First-principles data

## Ba2Mg3F10 [C2/m]
r²SCAN results
Ba root mean square displacement (1D RMSD) at 0 K: 0.038 Å
Mg root mean square displacement (1D RMSD) at 0 K: 0.050 Å
F root mean square displacement (1D RMSD) at 0 K: 0.064 Å